First-principles data

When α-OSn (space group P4/nmm) (optimized starting from the Cmca phase) is calculated with LDA, the elastic stiffness constant C33 is 44.17 GPa, the elastic stiffness constant C44 is 29.99 GPa and the ΔE relative to P4/nmm is 0.040 meV atom⁻¹.

We ran LDA on Al6Ni2Ru (space group P-3m1) and found that its elastic stiffness constant C33 is 189.5 GPa, its elastic stiffness constant C44 is 50.01 GPa, its polycrystalline Poisson's ratio ν (Hill average) is 0.325, its polycrystalline P-wave velocity is 6.405 km s⁻¹, its transverse elastic wave velocity in the polycrystal is 3.263 km s⁻¹ and its Debye temperature ΘD from the average sound velocity is 440.2 K.